Formula  System  Functional  Remark  Result
pristine α-Al<sub>2</sub>O<sub>3</sub>(0001)  reaction SiMe3Cl → SiMe3* + Cl* (dissociative adsorption), 1.37 nm² cell  ωB97M-V//r2SCAN+rVV10  r2SCAN+rVV10 missed its lab check on barriers  transition-state energy relative to the adsorbed state 1.26 eV; E<sub>TS</sub> − E(separated reactants) 0.12 eV; reverse barrier height E<sub>b</sub>,rev 2.01 eV
methylated a-SiO<sub>2</sub> representing SiOCH, with surface densities of 2.8 nm⁻² for Si-CH<sub>3</sub> and 1.4 nm⁻² for OH  reaction O-H* + SiH3(nBu) → O-SiH2(nBu)* + H2 (SiH3(nBu) = butylsilane), 1.45 nm² cell  rev-vdW-DF2//r2SCAN+rVV10  r2SCAN+rVV10 missed its lab check on barriers; one patch of a glass that a learned potential made; the slab may have a lower form  ΔE‡ (from the adsorbed state) 1.58 eV; energy of the transition state with respect to the separated reactants 1.02 eV
clean Si(001)-(2×1)  reaction BH3(g) → BH2* + H* (dissociative adsorption) at neighbouring atoms of two dimers in one row (bare Ge and bare Ge), 2.36 nm² cell  RPBE//r2SCAN+rVV10  r2SCAN+rVV10 missed its lab check on barriers; a higher saddle may lie on the way  transition-state energy relative to the adsorbed state 1.06 eV; E<sub>TS</sub> − E(separated reactants) -0.25 eV; reverse barrier height E<sub>b</sub>,rev 0.27 eV
amorphous HfO2 with 6.7 OH per nm²  reaction O-H* + SiMe3(NMe2) → O-SiMe3* + HNMe2 (first ligand exchange), 1.19 nm² cell  RPBE//r2SCAN+rVV10  r2SCAN+rVV10 missed its lab check on barriers; one patch of a glass that a learned potential made; the saddle covers only part of the step  transition-state energy relative to the adsorbed state 1.36 eV; E<sub>TS</sub> − E(separated reactants) 1.63 eV; E<sub>b</sub>,rev referenced to the adsorbed products 1.56 eV; overall kinetic barrier for reaction and desorption (largest cumulative climb between any state and a later one) 1.63 eV
pristine Ru(0001)  reaction BuSH → SBu* + H* (by S-H scission; BuSH = butanethiol), 1.01 nm² cell  rev-vdW-DF2//r2SCAN+rVV10  r2SCAN+rVV10 missed its lab check on barriers  ΔE‡ (from the adsorbed state) 0.13 eV; energy of the transition state with respect to the separated reactants -1.64 eV
Ge(111), with one H on each top Ge atom  etch step (*Ge)3GeH + H2O(g) → (*Ge)2GeH(OH) + *GeH (H2O breaking the Ge-Ge back bond), 1.25 nm² cell  HSE06-D3(BJ)//r2SCAN+rVV10  r2SCAN+rVV10 missed its lab check on barriers  intrinsic activation barrier (referenced to the adsorbed reactants) 2.12 eV; energy of the transition state with respect to the infinitely separated reactants 2.01 eV; back-reaction barrier 0.97 eV; overall reaction barrier, taken as the greatest climb from any state to one after it 2.12 eV
amorphous TiO2 with 4.1 OH per nm²  reaction O-H* + MoCl5 → O-MoCl4* + HCl at a full inhibitor layer of bis(dimethylamino)dimethylsilane (bound by SiMe2(NMe2)2 + H* → SiC4H12N* + C2H7N; 2.0 per nm²), 1.46 nm² cell  HSE06-D3(BJ)//r2SCAN+rVV10  not checked against measurements; its electronic state is in doubt; one patch of a glass that a learned potential made; the adsorbed precursor is ionized, so this holds only at about one per cell  ΔE‡ (from the adsorbed state) 0.62 eV
clean Si(001)-(2×1)  reaction GeH2(g) → GeH2* (addition to dangling bonds; the Ge atom bridges the two sites) at the two atoms of one dimer (bare Si and bare Si), 2.36 nm² cell  r2SCAN+rVV10  this method missed its lab check on barriers; no saddle was found  ΔE‡ (from the start of the path) 0.00 eV
OH-terminated hexagonal La<sub>2</sub>O<sub>3</sub>(0001) at a coverage of 10.0 OH nm⁻²  reaction aniline → NHPh* + H* (by N-H scission), 1.20 nm² cell  ωB97M-V//r2SCAN+rVV10  r2SCAN+rVV10 missed its lab check on barriers; includes a rearrangement of the surface; the slab has a lower form; the surface has many forms, and lower ones may exist  ΔE‡ (from the adsorbed state) 0.52 eV
hydrogenated amorphous silicon nitride (a-SiN:H, 20 at.% H, Si<sub>44</sub>N<sub>62</sub>H<sub>26</sub> supercell)  reaction Si-N + H2O → Si-OH + H-N of one molecule with one Si-N bond, at the bond with the lowest transition state found  r2SCAN on r2SCAN+rVV10 geometries  barely checked against measurements; the glass is a bond-switching model; probably about 0.2 eV too low, to judge by coupled cluster on molecules  energy barrier relative to the most stable pre-reaction complex at the bond 0.64 eV
amorphous Ta2O5 with 4.7 OH per nm²  reaction C5H13O3Si* + H* → C5H14O3Si at a full inhibitor layer of trimethoxy(propyl)silane (bound by Si(nPr)(OMe)3 + H* → SiC5H13O2* + CH4O; 1.6 per nm²), 1.27 nm² cell  optB88-vdW//r2SCAN+rVV10  r2SCAN+rVV10 missed its lab check on layers' densities and losses; a higher saddle may lie on the way; one patch of a glass that a learned potential made; other bonds change too; the slab has a lower form  E<sub>a</sub> 1.41 eV
Re(0001) with a terrace Cl coverage of 3.8 nm⁻²  etch step *ReCl + *Cl → ReCl2(g) (the Re is an adatom, and takes Cl from the terrace), 1.05 nm² cell  rev-vdW-DF2//r2SCAN+rVV10  not checked against measurements; a higher saddle may lie on the way  E<sub>a</sub> 0.59 eV; reverse barrier height referenced to the adsorbed products 0.60 eV
bare β-Ga2O3(010)  ligand transfer O* + SO2Cl2 → O-SO2Cl* + Cl*, which hands Cl to a top Ga atom (originally bonded to 3 O), 1.37 nm² cell  HSE06-D3(BJ)//r2SCAN+rVV10  not checked against measurements; the surface is metastable, as it has a lower form  ΔE‡ relative to the adsorbed state 0.49 eV; E<sub>TS</sub> − E<sub>separated</sub> reactants -0.56 eV; transition-state energy relative to the final state, E<sub>TS</sub> − E<sub>FS</sub> 3.45 eV; overall activation barrier (maximum energy increase from any state to a subsequent one) 0.49 eV
bare monoclinic ZrO2(-111)  reaction Hf(NMe2)3* → Hf(NMe2)2* + NMe2* (further dissociation; following Hf(NMe2)4 → Hf(NMe2)3* + NMe2*; the grafted Hf is bonded to three O of the surface), 1.33 nm² cell  RPBE//r2SCAN+rVV10  not checked against measurements  E<sub>a</sub> 1.95 eV; reverse barrier height E<sub>b</sub>,rev 0.25 eV
Cu2O(100) with 5.6 bridging OH per nm² (a model of copper's native oxide), carrying the product of O-H* + RuO4 → O-RuO3(OH)*  reaction RuO3(OH)* + H2 → (RuO3(OH)·H2)* (with its H-H bond parted), 1.43 nm² cell  HSE06-D3(BJ)//r2SCAN+rVV10  not checked against measurements; the precursor's own reaction is doubtful  ΔE‡ (from the adsorbed state) 1.10 eV; energy of the transition state with respect to the separated reactants 0.99 eV; reaction energy from the separated reactants to the adsorbed products -2.68 eV
pristine MgO(100)  etch step Cl2(g) → Cl (on 1 Mg) + Cl (on 1 O) (Cl2 breaking its Cl-Cl bond), 1.41 nm² cell  rev-vdW-DF2//r2SCAN+rVV10  not checked against measurements; a lower path may exist  intrinsic activation barrier (referenced to the adsorbed reactants) 0.91 eV; energy of the transition state with respect to the infinitely separated reactants 0.21 eV; back-reaction barrier 0.07 eV
clean TiN(100) surface  reaction C6H6N* + H2O → aniline + OH* at a full inhibitor layer of aniline (bound by aniline → C6H6N* + ½ H2; 4.5 per nm²), 1.78 nm² cell  optB88-vdW//r2SCAN+rVV10  r2SCAN+rVV10 missed its lab check on layers' densities and losses  ΔE‡ (from the adsorbed state) 0.16 eV; energy of the transition state with respect to the separated reactants -1.00 eV; reaction energy from the separated reactants to the adsorbed products -1.30 eV; reaction energy to the fully separated products, referenced to the separated reactants 0.52 eV; energy of the separated products relative to the separated reactants, with surface annealing 0.26 eV; product desorption energy 1.82 eV
Mo(110) with a 0.5 ML p(2×1) O overlayer in threefold hollow sites  reaction TiCl4 → TiCl3* + Cl* (dissociative adsorption), 1.12 nm² cell  r2SCAN+rVV10  this method missed its lab check on barriers; a higher saddle may lie on the way; the saddle covers only a later part of the step  ΔE‡ (from the start of the path) 0.02 eV; E<sub>TS</sub> − E(separated reactants) -2.09 eV; reverse barrier height E<sub>b</sub>,rev 0.44 eV
H-covered 4H-SiC(000-1) with bilayer steps, apart from the reacting sites  reaction BH3(g) → BH2* + H* (dissociative adsorption; BH2 goes to the C atom and H to the Si atom) at an atom of a step's edge and a top atom bonded to it (bare Si and bare C), 2.62 nm² cell  rev-vdW-DF2//r2SCAN+rVV10  r2SCAN+rVV10 missed its lab check on barriers  transition-state energy relative to the adsorbed state 0.08 eV; E<sub>TS</sub> − E(separated reactants) -1.98 eV; reverse barrier height E<sub>b</sub>,rev 1.25 eV
biaxially strained (+3.0%) clean Si(001)-(2×1)  reaction P (adatom) + Si (top layer) → P (top layer) + Si (adatom) (an adatom's exchange into the top layer), 2.51 nm² cell  HSE06-D3(BJ)//r2SCAN+rVV10  not checked against measurements; a bare dimer is flat rather than buckled in some state; a structure isn't fully relaxed; its electronic state is in doubt; on this stretched face a flat dimer may be lower  E<sub>a</sub> 1.05 eV; reverse barrier height E<sub>b</sub>,rev 1.33 eV
amorphous InGaZnO<sub>4</sub> with 6.9 OH/nm²  reaction O-Ti(OiPr)3* + H2O → O-Ti(OH)(OiPr)2* + iPrOH (co-reactant's ligand exchange; following O-H* + Ti(OiPr)4 → O-Ti(OiPr)3* + iPrOH; the grafted Ti is bonded to one O and one OH of the surface), 1.16 nm² cell  ωB97M-V//r2SCAN+rVV10  r2SCAN+rVV10 missed its lab check on barriers; one patch of a glass that a learned potential made  transition-state energy relative to the adsorbed state 1.04 eV; E<sub>TS</sub> − E(separated reactants) 0.11 eV; E<sub>b</sub>,rev referenced to the adsorbed products 0.53 eV; overall kinetic barrier for reaction and desorption (largest cumulative climb between any state and a later one) 1.07 eV
hydroxylated cubic bixbyite Y<sub>2</sub>O<sub>3</sub>(111) with 3.1 bridging OH groups per nm²  reaction O-H* + HfCl4 → O-HfCl3* + HCl (first ligand exchange), 1.94 nm² cell  ωB97M-V//r2SCAN+rVV10  r2SCAN+rVV10 missed its lab check on barriers; a barrierless path may exist; a lower path may exist; the saddle may be that of another motion  transition-state energy relative to the adsorbed state 1.66 eV; E<sub>TS</sub> − E(separated reactants) -2.17 eV
(0001) surface of β-Si<sub>3</sub>N<sub>4</sub> covered by 6.0 NH<sub>2</sub> and 6.0 NH per nm²  reaction N-H* + GaEt3 → N-GaEt2* + C2H6 (first ligand exchange), 1.50 nm² cell  r2SCAN+rVV10  this method missed its lab check on barriers  transition-state energy relative to the adsorbed state 1.37 eV; E<sub>TS</sub> − E(separated reactants) 0.16 eV; E<sub>b</sub>,rev referenced to the adsorbed products 1.41 eV; overall kinetic barrier for reaction and desorption (largest cumulative climb between any state and a later one) 1.37 eV
pristine W(110)  reaction SiMe3(NHSiMe3) → hmds* + H* (by N-H scission; SiMe3(NHSiMe3) = hexamethyldisilazane), 1.13 nm² cell  r2SCAN+rVV10  this method missed its lab check on barriers  ΔE‡ (from the adsorbed state) 0.70 eV; energy of the transition state with respect to the separated reactants -0.32 eV
clean C54-TiSi<sub>2</sub>(001)  reaction MoCp2H2 → C10H11Mo* + H* (by C-H scission, with further changes of bonds; MoCp2H2 = bis(cyclopentadienyl)dihydridomolybdenum), 1.57 nm² cell  optB88-vdW//r2SCAN+rVV10  r2SCAN+rVV10 missed its lab check on barriers; a higher saddle may lie on the way; the adsorbed molecule has a nearly broken bond; the slab has a lower form  ΔE‡ (from the adsorbed state) 0.42 eV